Computed values

formula, symmetry, functional, difference between the direct and fundamental band gaps (HSE06+SOC) [eV], SOC-induced band gap narrowing (HSE06) [eV]
PbO2, Pa-3, HSE06 with spin-orbit coupling, 0.00, 0.60
Ge4TeSe3, Pmn2_1, HSE06 with spin-orbit coupling, 0.08, 0.06
InBS3, R-3c, HSE06 with spin-orbit coupling, 0.10, 0.02
PdRb2S, Cmcm, HSE06 with spin-orbit coupling, 0.00, 0.01
2H-TaLiS2, -, HSE06 with spin-orbit coupling, 0.79, 0.02
Ba5SiB2N6, Imm2, HSE06 with spin-orbit coupling, 0.24, 0.01
wurtzite BeTe, -, HSE06 with spin-orbit coupling, 0.63, 0.33
ZrIBr2, C2, HSE06 with spin-orbit coupling, 0.26, 0.01
Ag2SrGeSe4, I222, HSE06 with spin-orbit coupling, 0.04, 0.00
Mg3SbN, Pm-3m, HSE06 with spin-orbit coupling, 0.12, 0.17
PbHfS3, Pnma, HSE06 with spin-orbit coupling, 0.15, 0.16
AlScO3, R3c, HSE06 with spin-orbit coupling, 0.15, 0.00